| Formula | System | Method | Remark | Result |
|---|---|---|---|---|
| MgZnO2 (Pmc21) with Ga replacing 6.25% of the Zn atoms, i.e. 1.3×10²¹ Ga atoms per cm³ | non-SOC calculation, ordered alloy host at its undoped r2SCAN lattice constants, periodic neutral impurity array | LAK on r2SCAN geometries | not checked against measurements | Fermi energy above the conduction band edge for jellium doping of the pure host to the same electron density 1.086 eV |
| wurtzite CdS (P63mc) with Br on 2.78% of the S sites (5.5×10²⁰ cm⁻³) | periodic array of neutral dopants, at the undoped r2SCAN+rVV10 lattice, no spin-orbit coupling | TASK on r2SCAN geometries | not checked against measurements | EF − EC (rigid-band approximation, undoped host at the same electron concentration) 0.822 eV; g(EF) of the undoped host in the rigid-band model at equal electron concentration 1.3e+21 per eV per cm³ |
| heavily oxygen-doped InN (P63mc, 6.25% of the nitrogen replaced, 2.0×10²¹ dopant atoms/cm³) | periodically doped with neutral impurities, r2SCAN cell parameters from before doping, excluding SOC | TASK on r2SCAN geometries | not checked against measurements | Fermi energy above the conduction band edge for jellium doping of the pure host to the same electron density 2.095 eV |
| 1.4×10²¹ cm⁻³ Se-doped GaAlAs2 (P-4m2 host, As-site dopant fraction 6.25%) | non-SOC calculation, ordered alloy host at its undoped r2SCAN lattice constants, periodic neutral impurity array | HSE06 on r2SCAN geometries | not checked against measurements | EF − EC (rigid-band approximation, undoped host at the same electron concentration) 0.515 eV; g(EF) of the undoped host in the rigid-band model at equal electron concentration 7e+21 per eV per cm³ |
| Nb-doped cubic SrTiO3 (Pm-3m) with 3.7% of the Ti sites substituted (6.2×10²⁰ cm⁻³) | periodically doped with neutral impurities, r2SCAN cell parameters from before doping, excluding SOC | r2SCAN meta-GGA | not checked against measurements; forms that distort the whole host were lower | Fermi energy above the conduction band edge for jellium doping of the pure host to the same electron density 0.112 eV |
| AlP (F-43m) with Sn replacing 1.56% of the Al atoms (3.8×10²⁰ cm⁻³) | periodically doped with neutral impurities, r2SCAN cell parameters from before doping, excluding SOC | LAK on r2SCAN geometries | not checked against measurements | EF − EC (rigid-band approximation, undoped host at the same electron concentration) 0.214 eV; g(EF) of the undoped host in the rigid-band model at equal electron concentration 2.9e+21 per eV per cm³ |
| hafnium-doped α-Ga2O3 (R-3c), 6.25% Ga-site substitution, 2.6×10²¹ cm⁻³ | periodically doped with neutral impurities, r2SCAN cell parameters from before doping, excluding SOC | r2SCAN meta-GGA | not checked against measurements | Fermi energy measured from the bottom of the conduction band 1.683 eV |
| substitutionally Br-doped w-CdS (P6_3mc), Br on 6.25% of the S sites, 1.2×10²¹ cm⁻³ | periodically arranged neutral impurities, cell dimensions from r2SCAN+rVV10 for the undoped crystal, no spin-orbit interaction | r2SCAN meta-GGA | not checked against measurements | EF − EC (rigid-band approximation, undoped host at the same electron concentration) 1.348 eV; g(EF) of the undoped host in the rigid-band model at equal electron concentration 2.3e+21 per eV per cm³ |